First-principles data

When Mg2ZnO3 [P-3m1, No. 164] is calculated with HSE06@PBE, the calculated electronic band gap is 5.27 eV. When ordered Si0.5Ge0.5 [P-6m2, No. 187] ((10-10) in-plane biaxial strain of -1.5%, no out-of-plane cell relaxation) is calculated with HSE06@PBE, the calculated electronic band gap is 0.73 eV. Experiment gives Si0.5Ge0.5 (alloy, amorphous) an optical gap of 1.43 eV (film, hydrogenated a-Si,Ge:H, about 50 at.% Ge, magnetron sputtered, Tauc plot). We ran HSE06 on a sheet of BiScSe2Te and found that its calculated electronic band gap is 1.40 eV. We ran HSE06+SOC on Cd2AsH [P4/mmm] and found that its calculated electronic band gap is 0.00 eV. When ZrWO5 [I4mm, No. 107] (external pressure of 10 GPa) is calculated with vdW-DF-cx, the calculated electronic band gap is 1.55 eV. We ran PBEsol on InGaAl2Sb4 [Pm, No. 6] (remark: doubtful: the gap is so narrow that the bands may be crossed or inverted) and found that its calculated electronic band gap is 0.03 eV. We ran WC on ordered Hf0.4Ti0.6N [C2/m, No. 12] ((001) in-plane biaxial strain of -2.4%, no out-of-plane cell relaxation) and found that its calculated electronic band gap is 0.00 eV. We ran PBEsol on Ba2SbTaO6 [Fm-3m, No. 225] and found that its calculated electronic band gap is 1.60 eV. When CaH2 [P42/mnm] is calculated with revPBE, the calculated electronic band gap is 2.94 eV. When HfO2 [P42/nmc] (-2.4% biaxial strain in the (001) plane) is calculated with PBE, the calculated electronic band gap is 4.47 eV. Measurements on unstrained HfO2 (monoclinic, P21/c) find a band gap of 6.0 eV (approximate). We ran HSE03 on SbVC2 [R3m, No. 160] and found that its calculated electronic band gap is 0.19 eV. We ran HSE06 on Mg2Cd3S4Te [I-4m2, No. 119] and found that its calculated electronic band gap is 1.85 eV. When ordered Sc0.75Ga0.25N [R-3m, No. 166] (+2.25% [11-20] uniaxial strain, lateral dimensions fixed) is calculated with PBEsol, the calculated electronic band gap is 0.24 eV. We ran LDA on Fe7Co [Cmmm, No. 65] and found that its calculated electronic band gap is 0.00 eV. When MnSTe [P-6m2, No. 187] is calculated with LDA (VWN), the calculated electronic band gap is 0.00 eV. We ran PBEsol on Y2ScInN4 [P2/m, No. 10] (biaxially strained by -0.5% in the (010) plane) and found that its calculated electronic band gap is 0.69 eV. When NiAs-type chromium monotelluride is calculated with PBE (remark: not the ground state), the calculated electronic band gap is 0.00 eV. When it is measured, the band gap is 0 eV (B8_1 (NiAs type), metallic, no gap). When AuGa2 [P-3m1, No. 164] is calculated with PBE, the calculated electronic band gap is 0.00 eV. Experiment gives AuGa2 (CaF2 type, Fm-3m) a band gap of 0 eV (a metal, no gap). When rock-salt hafnium nitride is calculated with RPBE, the calculated electronic band gap is 0.00 eV. As measured, it has a band gap of 0 eV (a metal, no gap). When ordered AlP0.75As0.25 [Amm2, No. 38] (+1.2% [010] uniaxial strain) is calculated with HSE06, the calculated electronic band gap is 2.07 eV. When LaTi2RuO6 [Cm, No. 8] is calculated with PBEsol, the calculated electronic band gap is 0.00 eV. We ran PBEsol on Ni2GeSi [Pmn21] (-1% biaxial strain in the (001) plane) and found that its calculated electronic band gap is 0.00 eV. We ran revTPSS on aluminum tantalate [Cmc21, No. 36] (external pressure of 10 GPa) and found that its calculated electronic band gap is 3.11 eV. When Mo2SeTe3 [P3m1] is calculated with r²SCAN+D3(BJ), the calculated electronic band gap is 0.66 eV. When yttrium oxytelluride [I4/mmm, No. 139] (biaxially strained by +1% in the (001) plane) is calculated with GW (G0W0@PBE), the calculated electronic band gap is 2.07 eV. We ran PBE on Sc2AlGaO6 [R3, No. 146] (biaxially strained by +1.2% in the (0001) plane) and found that its calculated electronic band gap is 4.27 eV. We ran r²SCAN on Ca5OSe4 [I4/mmm, No. 139] (external pressure of 2 GPa) and found that its calculated electronic band gap is 2.06 eV. When ordered Hf0.5Ti0.5O2 [I-4m2, No. 119] is calculated with GW (G0W0@PBE), the calculated electronic band gap is 4.05 eV. Measurements on Hf0.5Ti0.5O2 (orthorhombic, Pbcn) find an optical gap of 3.42 eV (nanostructure, nanocrystalline sputtered film, allowed indirect transition, optical transmission). We ran PBE0@PBE on potassium arsenite [Pbcm, No. 57] and found that its calculated electronic band gap is 5.79 eV. When YScGaN3 [Imm2] is calculated with WC, the calculated electronic band gap is 0.86 eV. When Sr2BiTaO6 [Amm2, No. 38] (biaxially strained by +2% in the (010) plane) is calculated with PBE, the calculated electronic band gap is 1.08 eV. When Ruddlesden-Popper barium orthostannate [I4/mmm, No. 139] is calculated with HSE06@PBE, the calculated electronic band gap is 4.34 eV.